DFT results

According to rev-vdW-DF2//r²SCAN+rVV10, the reaction O-H* + Ru(tmm)(CO)3 → O-Ru(CO)3(tmm·H)* (Ru(tmm)(CO)3 = tricarbonyl(trimethylenemethane)ruthenium) at a full inhibitor layer of butylphosphonic acid (bound by BuPO3H2 + OH* → PC4H10O3* + H2O; 1.4 per nm²) on amorphous WO3 with 4.1 OH per nm² (a model of tungsten's native oxide) (1.46 nm² cell) (remark: not checked against measurements; one patch of a glass that a learned potential made) has a transition-state energy relative to the separated reactants of 0.16 eV, an activation barrier from the adsorbed state of 0.79 eV, a ΔETS, inhibited minus uninhibited surface, each at its best site of -0.19 eV and a final-state energy with products adsorbed, relative to reactants at infinite separation of -0.71 eV.